First-principles data

With PBE+D3(BJ), we obtain for MoSSe (No. 164) a calculated lowest direct bandgap of 1.587 eV.